Simulation summary

compound & space group & system & method & remark & electron affinity [eV] & experiment \\
\hline
indium(III) arsenide & - & (110)-cut slab, with a thickness of about 9 Å & r2SCAN+D4 & - & 3.9 & - \\
ordered Sn$_{0.5}$Si$_{0.5}$P & - & two-dimensional (2D) nanosheet & PBE0@PBE & doubtful & 3.6 & - \\
ordered Hg$_{0.5}$Cd$_{0.5}$Se & - & (11$\bar{2}$0)-cut slab, thickness ≈ 9 Å, Te substituted for the outermost Se & GGA-PBE & - & 4.2 & - \\
In3P2As & Imm2 & (100) surface, 8.4 Å film & PBE0 & - & 3.4 & - \\
ordered GaSe$_{0.5}$S$_{0.5}$ & P$\bar{3}$m1 & two-dimensional (2D) nanosheet, layer count 4 & PBE+D3(BJ) & - & 4.1 & - \\
2H β-gallium(II) selenide & - & two-dimensional (2D) nanosheet, layer count 2 & PBE+D3(BJ) & - & 4.0 & GaSe (phase not stated): electron affinity 3.35 eV \\
ordered Mg$_{0.2}$Zn$_{0.8}$S (100) surface & Imm2 & film thickness 5.7 Å & GGA-PBEsol & - & 3.5 & - \\
CdO & F-43m & (110) surface, 9.1 Å film & HSE06 hybrid DFT & - & 5.0 & - \\